Computed values

With optB88-vdW, we obtain for Y2Mn2CoRuGe4 (C222) a DOS near E_F (about ±0.2 eV) of 0.585 states/eV per atom, a spin polarization ratio near the Fermi energy of 4.67 % and a maximum spin magnetic moment on a single atom of 2.741 μ_B.
With hybrid DFT (HSE06), we obtain for TiMoInC (P63mc) a DOS near E_F (about ±0.2 eV) of 0.300 states/eV per atom.
Calculations on ScIrGa2 (Cmcm) (ε_[010] = -1.5%, uniaxial) with vdW-DF2 (remark: doubtful: it relaxed to a cell whose proportions differ from the given one's by over 8%) yield a DOS near E_F (about ±0.2 eV) of 0.637 states/eV per atom, an energy difference ΔE with respect to the unstrained lattice of 0.986 meV per atom and a σ_uniaxial (tensile > 0) of -1.153 GPa.
With hybrid DFT (HSE06), we obtain for hcp In (P63/mmc) a DOS near E_F (about ±0.2 eV) of 0.420 states/eV per atom and a Fermi-surface average of v_F of 15.48 10⁵ m/s.
Calculations on SrNiZnGe2 (I4mm) with BEEF-vdW yield a DOS near E_F (about ±0.2 eV) of 0.483 states/eV per atom.
Calculations on Nb5Mo3 (P4/mmm) (+2% (100) biaxial strain, out-of-plane dimension fixed) with HISS yield a DOS near E_F (about ±0.2 eV) of 0.769 states/eV per atom, an energy difference ΔE with respect to the unstrained lattice of 21.09 meV per atom and a mean in-plane normal stress in the tension-positive convention of 9.472 GPa.
Calculations on PdAuNiSn2 (P3m1) with MS-PBEl yield a DOS near E_F (about ±0.2 eV) of 0.399 states/eV per atom.
Calculations on WMoIrCo (Pmmm) with hybrid DFT (HSE06) (remark: doubtful: a missing or small moment may come from starting with too little spin, or none) yield a DOS near E_F (about ±0.2 eV) of 0.378 states/eV per atom and a Fermi-surface average of v_F of 8.055 10⁵ m/s.
With MS-PBEl, we obtain for V4CN (C2/m) a DOS near E_F (about ±0.2 eV) of 0.576 states/eV per atom.
With TM, we obtain for Si2MoVN4 (P3m1) a DOS near E_F (about ±0.2 eV) of 0.277 states/eV per atom.
With DFT (PBEsol), we obtain for NbHfC (P3m1) (using the NbWC cell parameters) a DOS near E_F (about ±0.2 eV) of 0.722 states/eV per atom, a Fermi-surface average of v_F of 3.587 10⁵ m/s, an isotropically averaged Drude plasma energy of 4.842 eV, a bare in-plane plasma frequency ω_p,ab of 5.126 eV, a Drude plasma frequency for light polarized along c of 4.216 eV and a ρ_0λ averaged over transport directions of 8.679 10⁻¹⁶ Ω m².
With DFT (PBEsol), we obtain for Cu2Ag (P-3m1) (remark: doubtful) a DOS near E_F (about ±0.2 eV) of 0.337 states/eV per atom.
Calculations on Ba2FeAgO6 (Fm-3m) with PBEsol+SOC (remark: not the ground state) yield a DOS near E_F (about ±0.2 eV) of 0.562 states/eV per atom, a maximum spin magnetic moment on a single atom of 2.372 μ_B and a max. abs. orbital moment on a single atom of 0.008 μ_B.
With DFT (LDA), we obtain for Fe2Co (I4/mmm) (P = 16 GPa) a DOS near E_F (about ±0.2 eV) of 0.807 states/eV per atom, a Fermi-surface average of v_F of 3.630 10⁵ m/s, a spin polarization ratio near the Fermi energy of -21.46 % and a maximum spin magnetic moment on a single atom of 2.483 μ_B.
Calculations on BaCuAs2 (Cmcm) (-1.5% biaxial strain in the (001) plane, other dimensions held) with DFT (r2SCAN) yield a DOS near E_F (about ±0.2 eV) of 0.311 states/eV per atom and a mean in-plane normal stress in the tension-positive convention of -2.341 GPa.
Calculations on SnSi2 (Imma) (-2.25% (001) biaxial strain) with DFT (LDA) yield a DOS near E_F (about ±0.2 eV) of 0.159 states/eV per atom.
Calculations on Ca2AlSi3 (Imm2) with PBEsol+SOC yield a DOS near E_F (about ±0.2 eV) of 0.313 states/eV per atom.
With PBEsol+SOC, we obtain for Ta2Ti2CN3 (P3m1) a DOS near E_F (about ±0.2 eV) of 0.617 states/eV per atom, a maximum spin magnetic moment on a single atom of 0.431 μ_B and a max. abs. orbital moment on a single atom of 0.009 μ_B.
Calculations on La2ScZrP4 (P2/m) with DFT (r2SCAN) yield a DOS near E_F (about ±0.2 eV) of 0.238 states/eV per atom.
With rVV10, we obtain for HgP2 (P63/mmc) (P = 8 GPa) a DOS near E_F (about ±0.2 eV) of 0.191 states/eV per atom.
Calculations on Ti4HfC4 (I4/m) with r2SCAN+SOC yield a DOS near E_F (about ±0.2 eV) of 0.267 states/eV per atom.
Calculations on TaPtSi (P63mc) with hybrid DFT (HSE06) yield a DOS near E_F (about ±0.2 eV) of 0.456 states/eV per atom.
With r2SCAN+SOC, we obtain for HfMnAu4 (P4/mmm) (P = 16 GPa) a DOS near E_F (about ±0.2 eV) of 0.330 states/eV per atom, a maximum spin magnetic moment on a single atom of 4.084 μ_B and a max. abs. orbital moment on a single atom of 0.010 μ_B.
With hybrid DFT (HSE06), we obtain for V5Ir (Cmmm) a DOS near E_F (about ±0.2 eV) of 0.539 states/eV per atom.